LAK ΔSCF on r2SCAN geometries run on reduced-density amorphous InGaZnO₄ (ρ = 4.75 g cm⁻³), O atom (neighbours Zn at 2.01 Å (which has 4 O), Ga at 2.02 Å (3 O), In at 2.21 Å (5 O), In at 2.21 Å (4 O); 2.51 Å from the defect) at an O vacancy (charge 0; the missing O was bonded to 2 In and 1 Ga; nearest metals Ga at 1.4 Å, In at 1.7 Å, In at 2.3 Å, Ga at 3.3 Å and Zn at 3.8 Å) (remark: not checked against measurements; a learned potential made the glass) finished: E_B(O 1s) − ⟨E_B(O 1s, defect-free film)⟩ = -0.06 eV